Simulation summary

When an F atom (bonded to Xe) of intact adsorbed XeF2 on hydroxylated monoclinic HfO2(001), with 7.6 bridging OH per nm² (coverage 0.95 per nm²) is calculated with r2SCAN on r2SCAN+rVV10 geometries (remark: at best metastable, as a reacted form is lower; less sure, as electrons probably drifted into a level that the hole pulls down), the q_Bader(F) with the core hole (hole charge included) is 0.04 e and the number of electrons gained by the adsorbate on core-hole formation from Bader analysis, which overestimates the charge transfer is 0.50.